bare monoclinic HfO2(-111), ordered monolayer of the thiol C7H8S (R-SH → RS* + H*, R = benzyl, H* on a surface anion), 4.58 molecules per nm², 2 per cell / rev-vdW-DF2 (remark: this kind of calculation missed its lab check; such tilts were far too large; protons moved, so the layer isn't quite the equation's product) / mean tilt of the tails from the surface normal: 12.5 degrees